First-principles data

1. zinc-blende GeSi, Cr dopant on a Ge site, ordered host lattice, charge-neutral defect with 2 unpaired electron spins, N_defect = 1 x 10^20 cm^-3: r²SCAN + T-matrix and Boltzmann transport (remark: this method missed its lab check; leaves out scattering by the defect's spin or reorientation; the real, disordered material conducts heat much less well) reduction of the lattice thermal conductivity at 300 K 56 %, added thermal resistivity at 300 K 10 m K/kW